Calculated properties

r2SCAN predicts that ordered CdSe0.5S0.5 (space group C2/m, monoclinic) (remark: without LO-TO splitting) has an ω_max(Γ) of 235 cm-1.

PBEsol gives Ir1 La1 Pd1 Ti2 (space group I4mm, tetragonal) a C33 of 162.2 GPa, a C44 of 26.41 GPa, a Poisson's ratio (Hill) of 0.370, a speed of sound (longitudinal, polycrystalline) of 4.410 km/s, a transverse wave speed c_T in a polycrystalline solid of 2.004 km/s and a Debye temperature Θ_D from the average sound velocity of 248.4 K.

HSE12s+SOC gives Nb3Pd (space group Pm-3n) a mean density of states in a window of roughly ±0.2 eV centred on E_F of 0.945 states/eV per atom.

r2SCAN gives Ac1 Cs2 La1 S3 Se1 (space group Pm, monoclinic) a heat of formation of -2.2 eV per atom.

PET-OMAD-S (machine-learned potential) predicts that ordered InP0.2As0.8 (space group I-4m2, tetragonal) has a C44 of 35.46 GPa, a Poisson's ratio (Hill) of 0.295, an empirically estimated Vickers hardness of 3.976 GPa, a speed of sound (longitudinal, polycrystalline) of 4.084 km/s, a transverse wave speed c_T in a polycrystalline solid of 2.202 km/s and a Debye temperature Θ_D from the average sound velocity of 242.0 K.

HSE06 predicts that Ti2BiSb3 (space group Fmm2) has an average volume per atom of 22 Å³/atom.

rev-vdW-DF2 gives C4 Pb7 Si3 (space group R3m, rhombohedral) an average volume per atom of 24 Å³/atom.

PBEsol predicts that Hf1 In1 Mg1 Pd1 (space group F-43m, cubic) has a heat of formation of -0.4 eV per atom.

SCAN+rVV10 predicts that O2 Ra1 Sr1 (space group R-3m, rhombohedral) has a theoretical band gap of 2.8 eV.

MACE-MPA-0 (machine-learned potential) gives Cr2Ru (space group Fd-3m) a heat of formation of 0.1 eV per atom.

CAM-B3LYP predicts that SrBi2O4 (space group R-3m) (+3% uniaxial strain along [11-20]) has a theoretical band gap of 5.7 eV.

LDA predicts that Ba1 S4 Sr1 Ti1 (space group P21/m, monoclinic) (remark: doubtful: it includes the strain energy of another functional's geometry) has a heat of formation of -1.9 eV per atom.

LDA predicts that ordered Hf0.75Zr0.25C (space group I4/mmm, tetragonal) has a mean density of states in a window of roughly ±0.2 eV centred on E_F of 0.141 states/eV per atom.

r2SCAN gives Al4 As2 N1 P1 (space group Pm, monoclinic) (on the lattice of Ga4NPAs2) (remark: without LO-TO splitting) an ω_max(Γ) of 612 cm-1.

PET-OMat-S (machine-learned potential) predicts that B19 TiAu (space group Pmma) (-2% biaxial strain in the (100) plane) has a lowest zone-center optical phonon frequency (negative if imaginary) of 70.52 cm-1.

r2SCAN gives ordered HgS0.5Se0.25Te0.25 (space group Cm, monoclinic) (on the lattice of Pb4S2SeTe) a mean density of states in a window of roughly ±0.2 eV centred on E_F of 0.070 states/eV per atom.